tungsten boride (W$_2$B$_3$) (Cmcm) by DFT (r2SCAN) → DOS near E$_F$ (about ±0.4 eV) 0.369 states/eV per atom
intermetallic Sc$_2$Ni$_8$ZnAu (P-4m2), superlattice with 1/1 periodicity by AM05 → DOS near E$_F$ (about ±0.4 eV) 0.916 states/eV per atom
Mg5Cd5Y2 (Pmmm), 1 + 1 superlattice by hybrid DFT (HSE06) → DOS near E$_F$ (about ±0.4 eV) 0.404 states/eV per atom
zirconium molybdenum magnesium carbide (ZrMoMgC) (P6$_3$mc) by HSE12 → DOS near E$_F$ (about ±0.4 eV) 0.497 states/eV per atom
Zr₂Ti₂TeSSe₆ (Pm, No. 6), 1 + 1 superlattice by MN15-L → DOS near E$_F$ (about ±0.4 eV) 0.320 states/eV per atom
V$_4$MoWMnFe (Pmm2), superlattice with 1/1 periodicity by DFT (PBEsol) → DOS near E$_F$ (about ±0.4 eV) 0.744 states/eV per atom
niobium tungsten boride (NbWB$_4$) (R3m), superlattice with 1/1 periodicity by MGGAC → DOS near E$_F$ (about ±0.4 eV) 0.230 states/eV per atom
yttrium tin germanide (Y$_2$SnGe) (Amm2), superlattice with 1/1 periodicity by hybrid DFT (HSE06) → DOS near E$_F$ (about ±0.4 eV) 0.414 states/eV per atom